{"compound": "rhombohedral LaAlO3", "space_group": "R-3c", "system": "Ca on La's site next to F on O's site, in its lowest form at each charge", "method": "HSEsol", "remark": "rough, as the host's stress is far from linear; depends on the cell's size; not checked against measurements", "pressure coefficient of the energy separation from the VBM up to the (+1/0) level [meV/GPa]": -3, "pressure derivative of the (+1/0) level depth below the conduction-band minimum [meV/GPa]": -8}